DFT results

zinc oxide, palladium substituting for zinc, charge 0, spin 1, about Cs symmetry, nucleus: Pd with 4 O at 2.12 to 2.14 Å, part of the defect and with the most spin; DD-PBE0 on HSE06 geometries (remark: transition-metal guests' couplings missed their lab check; the orbital term is left out, and may be large); ¹⁰⁵Pd isotropic hyperfine coupling constant A<sub>iso</sub>: 84.1 MHz; axial term (A∥ − a)/2 of the hyperfine interaction with the palladium-105 nucleus: -7.18 MHz